First-principles data

When K5AuO2Te (P4/mmm) (at 300 K) is calculated with r2SCAN+rVV10, the a-axis lattice thermal conductivity is 1.8 W/m-K, the b-axis lattice thermal conductivity is 1.8 W/m-K and the κ_L along c is 1.9 W/m-K.

When MoVAlO6 (P4_2nm, no. 102) (temp. 300 K) is calculated with r2SCAN+U, the a-axis lattice thermal conductivity is 7.1 W/m-K, the b-axis lattice thermal conductivity is 7.1 W/m-K and the κ_L along c is 7.1 W/m-K.

We ran DFT (r2SCAN) on Ga2BaGe2O8 (P2_1/c, no. 14) (temp. 300 K) and found that its a-axis lattice thermal conductivity is 2.4 W/m-K, its b-axis lattice thermal conductivity is 2.4 W/m-K and its κ_L along c is 2.4 W/m-K.

When Al2GaInO6 (C2/c, no. 15) (temp. 600 K) is calculated with DFT (r2SCAN), the a-axis lattice thermal conductivity is 3.1 W/m-K, the b-axis lattice thermal conductivity is 2.8 W/m-K and the κ_L along c is 4.1 W/m-K.

We ran DFT (r2SCAN) on Al4SiC4 (P63mc) (at 300 K) and found that its lattice heat conductivity is 28 W/m-K, its lattice thermal conductivity without isotope scattering is 29 W/m-K, its κ_L at 100 nm grain size is 17 W/m-K, its phononic thermal diffusivity is 12 mm²/s, its C_V/V is 2.35 MJ/(m³ K) and its heat-capacity-weighted anharmonic linewidth-to-frequency ratio in percent is 0.89.

When InB5O8(OH)2 (C2) (at 600 K) is calculated with DFT (r2SCAN), the lattice heat conductivity is 7.0 W/m-K, the lattice thermal conductivity without isotope scattering is 7.0 W/m-K, the κ_L at 100 nm grain size is 5.3 W/m-K, the phononic thermal diffusivity is 1.8 mm²/s, the C_V/V is 3.94 MJ/(m³ K) and the heat-capacity-weighted anharmonic linewidth-to-frequency ratio in percent is 3.8.

We ran DFT (r2SCAN) on infinite-layer CuCaO2 (temp. 600 K) and found that its a-axis lattice thermal conductivity is 5.6 W/m-K, its b-axis lattice thermal conductivity is 5.6 W/m-K and its κ_L along c is 3.6 W/m-K.

We ran DFT (r2SCAN) on Os4Sr7O19 (C2/m, no. 12) (temp. 600 K) and found that its a-axis lattice thermal conductivity is 0.96 W/m-K, its b-axis lattice thermal conductivity is 1.4 W/m-K and its κ_L along c is 1.2 W/m-K.